{"formula": "Li3GeC2", "sg": "Imm2", "case": "on the lattice of Li3SiC2", "xc": "DFT (PBE)", "computed energy gap [eV]": 0.9}
{"formula": "Co2HfV2", "sg": "I4/mmm, #139", "xc": "r2SCAN+rVV10", "remark": "doubtful: it includes the strain energy of another functional's geometry", "heat of formation [eV per atom]": 0.2}